Computed values

monoclinic PoTeSe<sub>4</sub> (No. 10) by r²SCAN+rVV10 -> volume per atom 29 A^3/atom
rhombohedral Hf<sub>2</sub>WAl<sub>3</sub> (No. 166) by GGA-PBEsol -> volume per atom 17 A^3/atom
RbNCO (R3m) by r²SCAN -> volume per atom 23 A^3/atom
LaPtBN (P4/nmm) by r²SCAN+rVV10 -> volume per atom 14 A^3/atom
orthorhombic NaLi<sub>2</sub>O<sub>9</sub> (No. 44) by GGA-PBEsol -> volume per atom 11 A^3/atom
H3SBr (R3m) by BEEF-vdW (remark: doubtful: it relaxed to a cell whose proportions differ from the given one's by over 8%) -> volume per atom 18 A^3/atom
orthorhombic Ti<sub>3</sub>Ge<sub>2</sub>Si<sub>4</sub> (No. 21) by r²SCAN -> volume per atom 15 A^3/atom
SnGe (P-6m2), -1.5% uniaxial strain along [0001] by r²SCAN -> volume per atom 28 A^3/atom
cubic Cu<sub>7</sub>Si (No. 225), under uniaxial strain of -0.5% in the [110] direction by GGA-PBEsol -> volume per atom 11 A^3/atom
monoclinic Sr<sub>2</sub>PbSiCl<sub>2</sub> (No. 15) by HSE -> volume per atom 32 A^3/atom
orthorhombic Mg<sub>2</sub>CdZnO<sub>4</sub> (No. 47) by GGA-PBEsol -> volume per atom 11 A^3/atom
Ag₂CuTaTe₄ (P4̄2m), at 3 GPa by LDA -> volume per atom 25 A^3/atom
tetragonal ordered Mg<sub>0.5</sub>Hg<sub>0.5</sub>Se (No. 122), under uniaxial strain of -2% in the [001] direction by HSE -> volume per atom 28 A^3/atom
tetragonal B<sub>2</sub>NP (No. 122) by GGA-PBEsol -> volume per atom 8 A^3/atom
cubic KAg<sub>2</sub>Sb (No. 225) by PET-OMat-S (machine-learned potential) -> volume per atom 24 A^3/atom
Sc2Co5IrB4 (Cmmm) by r²SCAN -> volume per atom 11 A^3/atom